Task: estimate the HSE06 result for Ga replacing Be (GaBe) in BeSr₃N₂O [P4/mmm] (substituted fraction x = 1/4).
Answer: calculated E_LUMO − E_HOMO 0.000 eV

Task: estimate the r²SCAN+rVV10 result for Ga6NPAs4 [Cm].
Answer: calculated E_LUMO − E_HOMO 0.000 eV

Q: What does HSE06 give for V substituting for Sn in Gd2Sn2O7 [Fd-3m] (1 in 8)?
A: The calculated E_LUMO − E_HOMO is 3.265 eV, the total magnetic moment per cell is 57 μ_B and the largest atomic spin magnetic moment is 6.928 μ_B.

Task: estimate the revTPSS result for As replacing Ge (AsGe) (site 4 of 9) in SnGe₉Si₂ [Cm] (substituted fraction x = 1/27).
Answer: calculated E_LUMO − E_HOMO 0.000 eV

Task: estimate the vdW-DF-cx result for Mn replacing Pb (MnPb) in pyrite-type PbO₂ (substituted fraction x = 1/8).
Answer: calculated E_LUMO − E_HOMO 0.000 eV

Task: estimate the LDA result for Cd₆STe₅ [P3m1].
Answer: calculated E_LUMO − E_HOMO 0.171 eV

Task: estimate the rVV10 result for Al substituting for In (4-fold site) in In2Te3 [P1] (1 in 14).
Answer: calculated E_LUMO − E_HOMO 0.000 eV

Q: What does r2SCAN give for neutral In on the Sb site (InSb) (next to 1 Al and 3 In) in AlIn₆As₅Sb₂ [P1] (28-site supercell)?
A: The calculated E_LUMO − E_HOMO is 0.000 eV.

Task: estimate the OFR2 result for Cl replacing S (ClS) (next to 3 Hf) in Pt₂HfS₂Se₄ [P3m1] (substituted fraction x = 1/8).
Answer: calculated E_LUMO − E_HOMO 0.000 eV

Q: What does HSE06 give for the neutral Sn self-interstitial (Snᵢ) in SnGe₅Se₃Te₃ [Cm] (36-site supercell) (remark: doubtful: a label or description may not fit the structure that was computed)?
A: The calculated E_LUMO − E_HOMO is 0.000 eV.

Q: What does HISS give for Al₅In₂As₆Sb [R3m]?
A: The calculated E_LUMO − E_HOMO is 0.697 eV.

Q: What does WC give for Bi replacing Sn (BiSn) in SnCu₂BeSe₄ [I4̄] (substituted fraction x = 1/4)?
A: The calculated E_LUMO − E_HOMO is 0.000 eV.

Q: What does HSE06 give for Sb replacing Sn (SbSn) in PtSnS₂Se₂ [C2] (substituted fraction x = 1/4)?
A: The calculated E_LUMO − E_HOMO is 0.000 eV.

Task: estimate the PBEsol result for a neutral As vacancy (site 6 of 8) in In3Ga5As8 [R3m] (48-atom cell).
Answer: calculated E_LUMO − E_HOMO 0.000 eV

Q: What does WC give for Pt replacing Nb (PtNb) in Nb₂O₅ [C2/m] (substituted fraction x = 1/8)?
A: The calculated E_LUMO − E_HOMO is 0.603 eV.

Task: estimate the r²SCAN+D3(BJ) result for Bi replacing Te (BiTe) (site 4 of 6) in HgCdTe₂ [P3m1] (substituted fraction x = 1/24) (remark: doubtful: the moment doesn't fit the electron count, so bands are partly filled on this k-mesh).
Answer: calculated E_LUMO − E_HOMO 0.000 eV

Q: What does evGW@r²SCAN give for Sr replacing Ca (SrCa) in PdCaF₄ [I4/mcm] (substituted fraction x = 1/4)?
A: The calculated E_LUMO − E_HOMO is 6.265 eV.

Task: estimate the r²SCAN+D4 result for As replacing Te (AsTe) in Cd₈S₅SeTe₂ [Pmm2] (substituted fraction x = 1/4).
Answer: calculated E_LUMO − E_HOMO 0.000 eV

Q: What does HSE06 give for neutral Sb on the In site (SbIn) (site 5 of 5) in Ga₂In₅As₃Sb₄ [Cm] (42-site supercell)?
A: The calculated E_LUMO − E_HOMO is 0.000 eV and the largest atomic spin magnetic moment is 0.000 μ_B.

Q: What does HSE06 give for neutral Ag on the Ca site (AgCa) (site 1 of 2) in AgYCa₂Se₄ [P2/m] (32-site supercell)?
A: The calculated E_LUMO − E_HOMO is 0.000 eV.

Q: What does HSE06 give for a neutral Cu interstitial in CdHgSeTe [P3m1] (48-atom cell)?
A: The calculated E_LUMO − E_HOMO is 0.000 eV.

Task: estimate the r2SCAN result for a neutral vacancy on the Sb sublattice (VSb) (site 1 of 2) in Ga₇PAs₄Sb₂ [C2] (28-site supercell).
Answer: calculated E_LUMO − E_HOMO 0.000 eV

Q: What does LDA give for a neutral vacancy on the H sublattice (VH) (1-fold site) in PdK₃H₅ [P4/mbm] (36-site supercell)?
A: The calculated E_LUMO − E_HOMO is 0.234 eV.

Q: What does PBEsol give for a neutral P-on-Ga antisite (site 5 of 5) in Ga5AlN2P4 [Cm] (36-atom cell)?
A: The calculated E_LUMO − E_HOMO is 0.129 eV.

Q: What does r2SCAN give for As replacing S (AsS) (site 4 of 4) in SnPb₆S₇ [Immm] (substituted fraction x = 1/14)?
A: The calculated E_LUMO − E_HOMO is 0.000 eV.

Q: What does LC-ωPBE give for the neutral Tl self-interstitial (Tlᵢ) in Tl₂ScKI₆ [R3] (30-site supercell)?
A: The calculated E_LUMO − E_HOMO is 5.505 eV, the total magnetic moment per cell is 1 μ_B and the largest atomic spin magnetic moment is 0.840 μ_B.

Q: What does LDA give for Ga substituting for Cd in CdHg3STe3 [Pmm2] (1 in 4)?
A: The calculated E_LUMO − E_HOMO is 0.000 eV.

Task: estimate the PBEsol result for Hf₂S₂SeTe [Pm].
Answer: calculated E_LUMO − E_HOMO 0.000 eV

Task: estimate the HSE06 result for a neutral vacancy on the At sublattice (VAt) (site 3 of 4) in CdAt₃ [C2] (32-site supercell).
Answer: calculated E_LUMO − E_HOMO 0.977 eV, total magnetic moment per cell 1 μ_B and largest atomic spin magnetic moment 0.113 μ_B

Task: estimate the r2SCAN result for K₂H₂VOF₅ [C2/c].
Answer: calculated E_LUMO − E_HOMO 1.104 eV

Q: What does LDA give for a neutral In vacancy in InAl3AsSb3 [Pm] (32-atom cell)?
A: The calculated E_LUMO − E_HOMO is 0.000 eV.

Q: What does HISS give for Re replacing Ti (ReTi) in antiferrodistortive TiSrO₃ (substituted fraction x = 1/8)?
A: The calculated E_LUMO − E_HOMO is 2.222 eV, the total magnetic moment per cell is 3 μ_B and the largest atomic spin magnetic moment is 1.665 μ_B.